Computed values

- rhombohedral SnSi3C2Ge2 (space group R3m), substitutional P impurity at the C site (PC) (next to 4 Si), x_P = 12.5%: DFT (PBEsol) density of states N(E) averaged over approximately EF ± 0.4 eV 0.129 states/eV per atom
- orthorhombic TiSnSe4 (space group Imma), (110) surface, 5.2 Å slab: DFT (PBEsol) mean nearest-neighbour distance 2.483 Å, separation of the film's two opposite outermost atomic planes 3.573 Å, shortest interatomic distance 2.388 Å